Calculated properties

SrCoF6 (R-3, no. 148) | r2SCAN+U | modulus of the cobalt nuclear quadrupole coupling e²Qq/h: 149 MHz | highest zero-field quadrupole resonance frequency of the Co nuclei: 31.9 MHz | electric field gradient (EFG) Vzz at fluorine nuclei: 18.0 ×10²¹ V/m² | EFG asymmetry (F): 0.05
Be2Ge2As3P (C2, no. 5) | r2SCAN shifted to the HSE06 gap | refractive index at 589 nm for light polarized at 55° to a: 3.59 | index of refraction for b-polarized light (589 nm): 3.69 | n(589 nm) at 28° from c: 3.73